r2SCAN run on wurtzite AlN in P63mc, Be on Al's site next to interstitial H, charge 0, atom: N with 1 Be at 1.72 Å and 3 Al at 1.89 Å, 1.7 Å from the defect finished: Bader charge of N (ground state) = -2.40 e, change in the Bader charge of N (from the perfect crystal) = 0.00 e
r2SCAN run on gallium(III) nitride (GaN), In–F defect pair (In_Ga–F_N), charge +2, atom: N with 3 Ga at 1.92 to 1.96 Å and 1 In at 2.07 Å, 2.1 Å from the defect finished: Bader charge of N (ground state) = -1.58 e, change in the Bader charge of N (from the perfect crystal) = 0.03 e
r2SCAN on r2SCAN+rVV10 geometries run on beta-Si3N4 (0001) (clean surface), surface N atom (bonded to 2 Si, and to Si of the adsorbate; 0.2 Å below the adsorbate-free surface's top heavy atom) beside reacted SiF4 (split into F3Si (on N and Si) and F (on Si)), at a coverage of 0.67/nm² (remark: the surface is metastable, as it has a lower form; other products may be lower) finished: Bader charge of N (ground state) = -2.30 e, Bader charge of N (with the core hole, counting its charge) = -1.71 e